## As2 Cd1 Li2 Mg1 (space group P-4m2, No. 115)
r²SCANh results
calculated direct band gap: 1.80 eV
D_calc: 4.17 g cm⁻³
decomposition energy (negative if stable): 2 meV atom⁻¹

## Cs2MgBrCl3 (space group Pnma)
HSEsol results
calculated direct band gap: 5.97 eV
D_calc: 3.23 g cm⁻³
decomposition energy (negative if stable): 33 meV atom⁻¹

## Al1 Cs1 Te2 (space group C2/c, No. 15)
HSE06 results
calculated direct band gap: 3.09 eV

## TiP2Se3S3 (space group P-3)
HSE06 results
calculated direct band gap: 2.04 eV

## Ba1 Cl5 Tl3 (space group P4/nmm, No. 129)
r²SCAN+rVV10 results
calculated direct band gap: 3.56 eV

## NaAg2PS4 (space group I-42m)
HSE06 results
calculated direct band gap: 1.97 eV

## Cl4 N2 W1 (space group I4/m, No. 87)
r²SCAN+U+rVV10 results
calculated direct band gap: 1.67 eV

## K1 O2 Sc1 (space group I-42d, No. 122)
HSE06 results
calculated direct band gap: 5.28 eV

## BaHf(BO3)2 (space group R-3c)
HSE06 results
calculated direct band gap: 6.59 eV

## B1 F10 Nb1 Pb1 (space group P1, No. 1)
HSE06 results
calculated direct band gap: 6.29 eV

## Al1 Lu1 O3 (space group R-3, No. 148)
HSE06 results
calculated direct band gap: 6.44 eV
D_calc: 7.37 g cm⁻³
decomposition energy (negative if stable): 26 meV atom⁻¹
experiment: Al1 Lu1 O3 (perovskite, Pnma): density 8.34 g/cm³ (single crystal)

## Cd2 O5 U1 (space group C2/c, No. 15)
HSE06 results
calculated direct band gap: 3.91 eV